First-principles data

At the MS-PBEl level, Cd4SnGe3As8 (C2) shows a mixing enthalpy with respect to I-42d CdSnAs₂ and I-42d CdGeAs₂ of 5.046 meV per atom.